{"compound": "rubidium lanthanum yttrium sulfide (Rb4La3YS8)", "space_group": "R-3m", "method": "r²SCAN+rVV10", "highest phonon frequency [cm-1]": 292, "highest longitudinal phonon frequency at gamma [cm-1]": 292, "mean phonon frequency [cm-1]": 151, "Debye temperature of the mean phonon frequency [K]": 290, "widest phonon gap [cm-1]": 14, "zero point energy [meV/atom]": 28.1}